DFT results

Calculations on the first transition state in the aqueous cleavage of the Si-O bond of Si(OH)F2-OH by HO2⁻ (keeping its O-O bond) (3 further explicit waters, etchant at 1 mol/L, associative path; at this point: Si-O forms) with B3LYP-D4/C-PCM yield a Si-O distance (bond to the leaving group) of 1.611 Å, a magnitude of the imaginary frequency of 86 cm-1, a Si-O distance (forming bond) of 2.782 Å and an angle between the forming bond and the bond to the leaving group of 74 degrees. Calculations on the first intermediate in the aqueous cleavage of the Si-O bond of Si(CH3)F2-OSiH3 (a cluster model of a low-k organosilicate) by H3PO4 (3 further explicit waters, etchant at 1 mol/L, associative path; at this point: adduct) with B3LYP-D4/C-PCM yield a Si-O distance (bond to the leaving group) of 1.670 Å. With B3LYP-D4/C-PCM, we obtain for the intermediate in the aqueous cleavage of the Si-O bond of Si(C(CH3)3)(OH)2-OSiH3 (a cluster model of a low-k film or a silane's monolayer) by acid hydrolysis with H3O⁺ (3 further explicit waters, etchant at 1 mol/L, associative path; at this point: adduct) a Si-O distance (bond to the leaving group) of 1.892 Å. Calculations on the first transition state in the aqueous cleavage of the Si-O bond of Si(NH2)(OH)2-OSiH3 (a cluster model of silicon oxynitride) by HF2⁻ with NH4⁺ (3 further explicit waters, etchant at 1 mol/L, its parts already together, associative path; at this point: Si-F forms) with B3LYP-D4/C-PCM yield a Si-O distance (bond to the leaving group) of 1.620 Å, a magnitude of the imaginary frequency of 107 cm-1, a Si-F distance (forming bond) of 2.458 Å and an angle between the forming bond and the bond to the leaving group of 80 degrees.